First-principles data

We ran ωB97M-V/SMD//B3LYP-D4 on the first intermediate in the aqueous cleavage of the Sb-O bond of Sb(OH)2-OSb(OH)2 (a cluster model of the native oxide of a III-V compound of Sb) by water (3 further explicit waters, in pure water, associative path; at this point: adduct) and found that its Wiberg index of the scissile Sb–O bond to the leaving group is 0.69, its IAO charge on the central Sb atom is 1.60 e and its IAO atomic charge on the departing O atom is -0.98 e.

When the second transition state in the aqueous cleavage of the Sb-O bond of Sb(OH)2-OSb(OH)2 (a cluster model of the native oxide of a III-V compound of Sb) by water (3 further explicit waters, in pure water, associative path; at this point: H transfer) is calculated with ωB97M-V/SMD//B3LYP-D4, the Wiberg index of the scissile Sb–O bond to the leaving group is 0.48, the IAO charge on the central Sb atom is 1.58 e and the IAO atomic charge on the departing O atom is -1.03 e.